Simulation summary

Calculations on Cd incorporated on the Ag sublattice in AgPd₂Ca₂ [C2/m] (1 of 6 replaced) with r²SCAN+D3(BJ) yield a substitution energy E_sub of -0.35 eV. With GGA-PBEsol, we obtain for P incorporated on the Se sublattice (5-fold site) in AgYSrSe₃ [Cmcm] (1 of 18 replaced) a substitution energy E_sub of 2.26 eV. With AM05, we obtain for Ti substituting for In (site 3 of 7) in In7AlP2Sb6 [Pm] (1 in 14) (remark: doubtful: it includes the strain energy of another functional's geometry) a substitution energy E_sub of 0.82 eV. With r²SCAN+SOC, we obtain for Al incorporated on the In sublattice in InPd₃Hf₂ [P-3m1] (1 of 6 replaced) (remark: doubtful: it includes the strain energy of another functional's geometry) a substitution energy E_sub of -0.43 eV.